Simulation summary

According to HSE06+BSE, a sheet of CuTeSeCl in P21/c (1 layer) has a ground-state direct-exciton binding energy of 1.060 eV and a lowest bright exciton energy of 1.429 eV.
According to HSE06+BSE, a two-dimensional structure of rhombohedral magnesium iodide in R-3m (layer number N = 1) has a ground-state direct-exciton binding energy of 1.263 eV and a lowest bright exciton energy of 3.915 eV.